MgF2(101) [P4_2/mnm]/CaMg2Sb2(0001) [P-3m1] heterointerface; r2SCAN+rVV10 with HSE06 band edges; valence offset (film less substrate): -7.18 eV; conduction offset (film less substrate): 1.28 eV
Si(111) [Fd-3m]/La2O3(0001) [P-3m1] heterointerface; r2SCAN+rVV10 with HSE06 band edges; valence offset (film less substrate): 3.61 eV; conduction offset (film less substrate): -0.55 eV; vs experimental value: the interface of Si with La2O3: valence band offset = 3 eV (Si's edge is the higher, film, XPS), conduction band offset = 2.3 eV (in size, film, XPS)
AlGaAs2(100) [P-4m2] [zincblende (110)]/CdS(110) [F-43m] heterointerface; r2SCAN+rVV10 with dielectric-dependent hybrid r2SCAN band edges (remark: not checked against measurements); valence offset (film less substrate): 1.45 eV; conduction offset (film less substrate): 0.71 eV
P42/mnm GeO2(100) on P21212 As2SO6(001); r2SCAN+rVV10 with HSE06 band edges; valence offset (film less substrate): -1.43 eV; conduction offset (film less substrate): -3.40 eV
Bi2TeO6(010) [Cmce]/Lu2WO6(100) [P2/c] heterointerface; r2SCAN+rVV10 with HSE06 band edges; valence offset (film less substrate): 1.20 eV; conduction offset (film less substrate): -0.58 eV
BAs(110) [F-43m]/ZnGa2O4(110) [Fd-3m] heterointerface; r2SCAN+rVV10 with HSE06 band edges; valence offset (film less substrate): 3.30 eV; conduction offset (film less substrate): 0.64 eV
PtF4(100) [Fdd2]/AlP(110) [F-43m] heterointerface; r2SCAN+rVV10 with HSE06 band edges; valence offset (film less substrate): -1.13 eV; conduction offset (film less substrate): -0.09 eV
As2Te3(001) [C2/m]/Ga2AsP(001) [P-4m2] [zincblende (100)] heterointerface; r2SCAN+rVV10 with HSE06 band edges; valence offset (film less substrate): -0.14 eV; conduction offset (film less substrate): -1.23 eV
Ba2ZrO4(110) [I4/mmm]/NbO2(100) [I4_1/a] heterointerface; r2SCAN+rVV10 with HSE06 band edges; valence offset (film less substrate): -2.23 eV; conduction offset (film less substrate): 0.87 eV
4H SiC(10-10)/BaS(100) [Fm-3m] heterointerface; r2SCAN+rVV10 with HSE06 band edges; valence offset (film less substrate): 1.24 eV; conduction offset (film less substrate): 1.31 eV
CuCl(110) [F-43m]/CuInS2(110) [I-42d] heterointerface; HSE06 (remark: this method missed its lab check); valence offset (film less substrate): 0.12 eV; conduction offset (film less substrate): 1.28 eV
Cu3VS4(110) [P-43m]/GeSe(001) [Pnma] heterointerface; r2SCAN+rVV10 with HSE06 band edges; valence offset (film less substrate): -0.34 eV; conduction offset (film less substrate): 0.33 eV
BAs(111)B [F-43m]/NaErS2(0001) [R-3m] heterointerface; r2SCAN+rVV10 with HSE06 band edges (remark: 4f levels left out); valence offset (film less substrate): 0.48 eV; conduction offset (film less substrate): -0.90 eV
C2/m As2Te3(100) on P21/m HfSe3(001); r2SCAN+rVV10 with HSE06 band edges; valence offset (film less substrate): 0.73 eV; conduction offset (film less substrate): 0.57 eV
MgSiAs2(101) [I-42d]/CdGeAs2(101) [I-42d] heterointerface, lattice match 2; r2SCAN+rVV10 with HSE06 band edges (remark: not checked against measurements); valence offset (film less substrate): -0.67 eV; conduction offset (film less substrate): 0.63 eV
Cs2PtC2(10-10) [P-3m1]/Al5C3N(0001) [P6_3/mmc] heterointerface; r2SCAN+rVV10 with HSE06 band edges; valence offset (film less substrate): 2.72 eV; conduction offset (film less substrate): 1.93 eV